WCr2P3 (P-6m2), Fe substituting for Cr, 1 in 8 by r2SCAN+rVV10 (remark: doubtful) → density of electronic states g(E) within roughly 0.4 eV on either side of the Fermi level 0.445 states/eV per atom, spin polarization near EF -13.03 %, total magnetization of the cell 3.257 μ_B, highest spin moment of any atom 1.810 μ_B
L21 Co₂MnSi, tin dopant on a silicon site, sublattice concentration 1/8 by DFT (r2SCAN) → density of electronic states g(E) within roughly 0.4 eV on either side of the Fermi level 0.290 states/eV per atom, total magnetization of the cell 40 μ_B, highest spin moment of any atom 3.136 μ_B
AuInSeTe (R3m), Hg substituting for In, 1 in 7 by DFT-PBE (remark: doubtful) → density of electronic states g(E) within roughly 0.4 eV on either side of the Fermi level 0.240 states/eV per atom
Na₂Al₂SiGe (P4mm), titanium dopant on a sodium site (next to 4 Al, 4 Ge, 4 Na and 1 Si), sublattice concentration 1/8 by DFT-PBEsol → density of electronic states g(E) within roughly 0.4 eV on either side of the Fermi level 0.299 states/eV per atom, spin polarization near EF 17.46 %, total magnetization of the cell 1.825 μ_B, highest spin moment of any atom 1.008 μ_B
CoCu₃Al₂ (R-3m) by WC → density of electronic states g(E) within roughly 0.4 eV on either side of the Fermi level 0.751 states/eV per atom, spin polarization near EF -28.54 %, highest spin moment of any atom 0.787 μ_B
A15 Ti₃Hg, neutral mercury antisite on the titanium site, supercell size: 32 atoms by DFT-PBE → density of electronic states g(E) within roughly 0.4 eV on either side of the Fermi level 1.193 states/eV per atom
BiRuO₃ (R3c), lead dopant on a bismuth site, sublattice concentration 1/6 by DFT (r2SCAN) → density of electronic states g(E) within roughly 0.4 eV on either side of the Fermi level 0.654 states/eV per atom
Ti₂GeSi₃ (P2), arsenic dopant on a germanium site (site 1 of 2), sublattice concentration 1/6 by DFT-PBEsol → density of electronic states g(E) within roughly 0.4 eV on either side of the Fermi level 0.338 states/eV per atom
In₂BP₂As (I-4m2) by DFT (LDA) → density of electronic states g(E) within roughly 0.4 eV on either side of the Fermi level 0.105 states/eV per atom
CaCu₂Si₂ (I4/mmm) by MS2 → density of electronic states g(E) within roughly 0.4 eV on either side of the Fermi level 0.307 states/eV per atom
argentic oxide (AgO) (P4₂/mmc), nitrogen dopant on an oxygen site, 12.5% N doping by DFT-PBE → density of electronic states g(E) within roughly 0.4 eV on either side of the Fermi level 0.440 states/eV per atom
CsCl-type CoFe by WC (remark: doubtful) → density of electronic states g(E) within roughly 0.4 eV on either side of the Fermi level 0.835 states/eV per atom, spin polarization near EF -57.83 %